Zn_5 on the (101) surface of α-cristobalite SiO2 bearing 4.9 F atoms per nm² (most stable cluster geometry obtained, surface reaction not included) was studied in r2SCAN+rVV10 (remark: this method missed its lab check; a larger cell may hold a lower, longer shape), where its cluster binding energy per atom vs. separated adatoms on the surface (positive = bound) equals 0.30 eV, its E_(N−1) + E_1 − E_N (adsorbed clusters and isolated adatom) equals 0.33 eV, its formation energy per metal atom (reference: bulk metal) equals 1.24 eV, its average binding energy per atom of the supported cluster, free-atom reference (positive = bound) equals 0.44 eV and its energy required to break up into separate 3- and 2-atom clusters on the surface equals 1.05 eV.

a 4-atom Ta cluster on monolayer MoSe2 (lowest form found, unreacted with the surface) was studied in rev-vdW-DF2 (remark: the same calculation in r2SCAN+rVV10 missed its lab check; rests on an intact structure that is metastable against reacting with the surface), where its cluster binding energy per atom vs. separated adatoms on the surface (positive = bound) equals 2.76 eV, its E_(N−1) + E_1 − E_N (adsorbed clusters and isolated adatom) equals 3.90 eV, its formation energy per metal atom (reference: bulk metal) equals 3.16 eV, its average binding energy per atom of the supported cluster, free-atom reference (positive = bound) equals 5.10 eV and its energy required to break up into separate 2- and 2-atom clusters on the surface equals 5.78 eV.

Within GGA-PBEsol, Ta_5 on clean ZrN(100) (most stable cluster geometry obtained, surface reaction not included) (remark: the same calculation in r2SCAN+rVV10 missed its lab check) is found to have a cluster binding energy per atom vs. separated adatoms on the surface (positive = bound) of 1.88 eV, a formation energy per metal atom (reference: bulk metal) of 1.76 eV, an average binding energy per atom of the supported cluster, free-atom reference (positive = bound) of 7.17 eV and an energy required to break up into separate 3- and 2-atom clusters on the surface of 3.01 eV.

Al_6 on clean TiC(100) (most stable cluster geometry obtained, surface reaction not included) was studied in r2SCAN+rVV10 (remark: this method missed its lab check; a much lower form may have been missed), where its cluster binding energy per atom vs. separated adatoms on the surface (positive = bound) equals 0.98 eV, its formation energy per metal atom (reference: bulk metal) equals -0.11 eV, its average binding energy per atom of the supported cluster, free-atom reference (positive = bound) equals 3.85 eV, its energy required to break up into separate 4- and 2-atom clusters on the surface equals 1.82 eV and its energy required to break up into separate 3- and 3-atom clusters on the surface equals 2.91 eV.